Computed values

Hydrogen at an interstitial site adjacent to a vanadium vacancy (H_i–Vac_V) in VSi2 (#180) was studied in RPBE (remark: not checked against measurements), where its formation energy relative to the most stable H site in the extreme V-rich limit, where a native defect has zero formation energy equals 2.80 eV, its formation energy relative to the most stable H site in the extreme Si-rich limit, where a native defect has zero formation energy equals 0.00 eV and its E_f − E_f,min for H sites at mid-range chemical potentials equals 1.18 eV.